We ran r²SCAN on Lu2UO6 (space group Immm) and found that its r2SCAN phonon thermal conductivity in the a direction at 300 K from Boltzmann transport theory is 8.13 W/(m·K), its lattice contribution to the thermal conductivity along b at 300 K (Boltzmann transport, r2SCAN meta-GGA) is 8.48 W/(m·K), its κ_L along c at 300 K (r2SCAN-BTE) is 8.16 W/(m·K), its thermal-conductivity-weighted median phonon mean free path at 300 K from r2SCAN BTE calculations is 22.9 nm, its direction-averaged phonon thermal conductivity of the isotopically pure crystal at 300 K from the Boltzmann transport equation with r2SCAN is 8.26 W/(m·K) and its r2SCAN BTE 4ph share of heat-carrying phonon scattering at T = 300 K is 5.1 %.
When the (332) surface of cobalt distannide (CoSn2) (space group I4/mcm, tetragonal) is calculated with r²SCAN, the surface energy γ is 0.82 J m-2.
We ran TASK on AlCOSc (space group R-3m, rhombohedral) and found that its calculated band gap E_g is 0.90 eV.
We ran BSE on r2SCAN on Na2TlCl3 (space group Pmc21) (element: Cl, site: Cl2) and found that its energy of the first Cl K-edge peak below the conduction band minimum (BSE) is 0.5 eV and its Cl K-edge linear dichroism is 0.09 Mb.
We ran r2SCAN+rVV10 on GeLaSn (space group Cmcm, orthorhombic) and found that its volume per atom is 27.1 Å³ per atom.
When the N2Pb3Sr9 (10-10) surface (space group P-3m1, trigonal) is calculated with r²SCAN, the work function is 2.99 eV.
We ran r2SCAN+rVV10 on CoCuSc2Sn2 (space group Pmc2_1, orthorhombic) and found that its shear modulus μ is 47 GPa and its Young's modulus of elasticity is 120 GPa.
We ran r2SCAN+U+rVV10, without spin-orbit coupling, over all directions on F6Hg3S2Ti (space group P-3m1, trigonal) and found that its average electron effective mass is 0.69 m₀.
When In2STe2 (space group Imm2, orthorhombic) is calculated with Boltzmann equation in r2SCAN+rVV10, the relative coherence contribution to the lattice thermal conductivity at 300 K (dispersion-corrected r2SCAN) is 1.51 %, the highest-to-lowest directional ratio of lattice thermal conductivity κ_l at 300 K obtained by solving the BTE with r2SCAN force constants is 2.57, the minimum over directions of the lattice thermal conductivity κ_l at 300 K from r2SCAN Boltzmann transport is 1.72 W/(m·K), the mean fractional phonon linewidth ⟨Γ/ω⟩ at T = 300 K from vdW-corrected r²SCAN is 2.0 % and the BTE-calculated mean phonon thermal conductivity κ_ph at 300 K using the r²SCAN functional is 2.93 W/(m·K).
When BiInS2Se (space group Pnma, orthorhombic) is calculated with vdW-DF-cx, the density ρ is 6.37 g/cm³ and the E_hull (compound itself excluded from the hull) is 8 meV/atom.
When BiSb3Te6 (space group Pm, monoclinic) is calculated with perturbation theory (r2SCAN), the high-frequency dielectric constant used as input to AMSET is 32.7.
We ran AMSET without the carriers' screening of phonons (r2SCAN's bands fitted to HSE06's, with spin-orbit coupling) on S2Sb2Se (space group R-3m, rhombohedral) and found that its polar optical phonon (POP) fraction of intrinsic electron scattering at 300 K is 96 %, its AMSET n-type PF_best/PF_worst at 300 K and the optimal doping for the best axis is 38.1, its peak n-type thermoelectric power factor S²σ at 300 K along the most favorable axis, from AMSET is 6.1 μW/(cm K²), its electron conductivity σ_n at 300 K (10¹⁹ electrons/cm³, AMSET) is 194 S/cm and its electron drift mobility μ computed using AMSET at a carrier density of 10¹⁹ cm⁻³ and 300 K is 121 cm2/V·s.
We ran rev-vdW-DF2 on C2K2Pt (space group P-3m1, trigonal) and found that its density ρ is 4.19 g/cm³ and its E_hull (compound itself excluded from the hull) is -9 meV/atom.
When S8Sb3Te2 (space group C2/m, monoclinic) is calculated with r2SCAN, intrinsic part, bands filled at 300 K, the SHC for spin along the spin-current direction (r2SCAN) is 107 ħ/e S/cm and the spin Hall conductivity σ_SH from the r2SCAN meta-GGA is 56 ħ/e S/cm.
When the (201) surface of TmCoO3 (space group Pnma) (no spin) is calculated with r2SCAN+rVV10 (remark: may be polar), the surface energy γ is 2.26 J m-2.
In the lab, Co2SnTi (Fm-3m) shows a density of 8.49 g/cm³ (AlCu2Mn type, X-ray density). We ran r2SCAN+rVV10 on Heusler Co2SnTi and found that its density ρ is 8.59 g/cm³, its E_hull (compound itself excluded from the hull) is -75 meV/atom, its E_coh per atom is 4.99 eV atom⁻¹ and its electronic density of states at the Fermi level N(E_F) is 0.21 per eV per atom.
In the lab, PoO2 (Fm-3m) shows a formation enthalpy of -60 kcal/mol (298 K). When polonium(IV) oxide (PoO2) (space group Fm-3m, cubic) is calculated with r²SCAN, the formation energy is -1.02 eV atom⁻¹.
When Al5CuSe8 (space group F-43m, cubic) is calculated with Boltzmann equation in r2SCAN, the wave-like tunneling fraction of the lattice thermal conductivity at 300 K from the Boltzmann transport equation with r2SCAN is 5.98 %, the highest-to-lowest directional ratio of lattice thermal conductivity κ_l at 300 K obtained by solving the BTE with r2SCAN force constants is 1.00, the minimum over directions of the lattice thermal conductivity κ_l at 300 K from r2SCAN Boltzmann transport is 5.62 W/(m·K), the mean relative spectral width of the phonon modes at 300 K from Boltzmann transport theory at the r²SCAN level is 2.10 %, the BTE-calculated mean phonon thermal conductivity κ_ph at 300 K using the r²SCAN functional is 5.62 W/(m·K) and the isotropically averaged lattice contribution to the thermal conductivity for a crystallite size of 20 nm at 300 K (DFT, r2SCAN) is 1.83 W/(m·K).
We ran r2SCAN+U on CuEuGdO4 (space group I4mm, tetragonal) and found that its formation energy is -2.75 eV atom⁻¹.
When Ruddlesden-Popper Ba2ZrO4 (space group I4/mmm) is calculated with r2SCAN+rVV10, the r2SCAN phonon thermal conductivity in the a direction at 300 K from Boltzmann transport theory is 4.39 W/(m·K), the lattice contribution to the thermal conductivity along b at 300 K (Boltzmann transport, r2SCAN meta-GGA) is 4.39 W/(m·K), the κ_L along c at 300 K (r2SCAN-BTE) is 3.36 W/(m·K), the thermal-conductivity-weighted median phonon mean free path at 300 K from r2SCAN BTE calculations is 14.8 nm, the direction-averaged phonon thermal conductivity of the isotopically pure crystal at 300 K from the Boltzmann transport equation with r2SCAN is 4.06 W/(m·K) and the r2SCAN BTE 4ph share of heat-carrying phonon scattering at T = 300 K is 15.0 %.
When LaO4Y (space group Cm, monoclinic) is calculated with r²SCAN, the B_0 is 141 GPa.
When Ge4Se3Te (space group R3m, rhombohedral) is calculated with G0W0@r2SCAN (with r2SCAN's spin-orbit coupling added), the minimum vertical band gap from one-shot GW with spin-orbit coupling is 0.36 eV and the calculated ΔE_g (direct minus fundamental, SOC-corrected G0W0) is 0.06 eV.
When ScSn2 (space group I4_1/amd, tetragonal) is calculated with r2SCAN, with independent particles, the thin-film extinction coefficient (k) at λ = 365 nm is 3.16 and the thin-film refractive index (n) at λ = 365 nm is 2.35.
When Ir2Sc3 (space group P-3m1, trigonal) is calculated with r2SCAN+rVV10, the transport spin polarisation P_t (negative for minority spin) is 0.00 %, the root mean square Fermi velocity is 3.98 10⁵ m/s, the minimum plasma frequency over all directions is 3.30 eV, the ρλ figure of merit is 14.8 10⁻¹⁶ Ω m², the minimum ρλ over the transport axes is 9.8 10⁻¹⁶ Ω m² and the ρ_0λ along the worst transport axis is 19.8 10⁻¹⁶ Ω m².
When the (010) surface of hafnium carbodiimide (Hf(CN2)2) (space group Pbcn, orthorhombic) is calculated with r2SCAN+rVV10, the surface energy γ is 0.66 J m-2.
We ran r²SCAN on Ge10Rh4Tm5 (space group P4/mbm, tetragonal) and found that its density ρ is 9.35 g/cm³, its E_hull (compound itself excluded from the hull) is -7 meV/atom and its electronic density of states at the Fermi level N(E_F) is 0.34 per eV per atom.
We ran Boltzmann equation in r2SCAN on Pb3Cu6ZnFe2S12 (space group I-4) and found that its mean relative spectral width of the phonon modes at 300 K from Boltzmann transport theory at the r²SCAN level is 3.12 %.
We ran r²SCAN on zinc fluorotitanate (ZnTiF6) (space group R-3, rhombohedral) and found that its formation energy is -3.29 eV atom⁻¹.
We ran r²SCAN on Ba2CdGe3 (space group C2/m, monoclinic) and found that its min. mode Gruneisen parameter at Γ (wavenumbers over 50 cm⁻¹) is 0.40, its Grüneisen parameter γ of the highest Γ-point mode is 1.36, its pressure coefficient of the highest zone-center phonon frequency is 6.94 cm⁻¹ per GPa, its maximum zone-center phonon frequency without the nonanalytic correction is 217 1/cm, its pressure derivative of the highest Raman-active phonon frequency is 6.94 cm⁻¹ per GPa and its B (hydrostatic compression) is 43 GPa.
We ran HSE06, on the structure from r2SCAN+U, of the electrons alone, at long wavelengths on pyroxene-type iron metagermanate and found that its index of refraction calculated with HSE06 is 1.910 and its HSE06 birefringence is 0.053.
When hexagonal yttrium indate (space group P6_3cm, hexagonal) is calculated with AMSET (on r2SCAN's bands), the hole mobility in the photodiode is 7.7 cm2/V·s.
We ran r2SCAN, quasi-harmonic to first order on Ga2La2Si3 (space group C2/m, monoclinic) and found that its r2SCAN-calculated average linear thermal expansivity at T = 300 K is 11.61 ppm/°C, its average linear thermal expansion coefficient from 300 to 1000 K calculated with r2SCAN is 12.3 ppm/°C, its average Grüneisen parameter at 300 K (r2SCAN) is 1.44 and its (∂P/∂T)_V at 300 K (r2SCAN) is 2.45 MPa/K.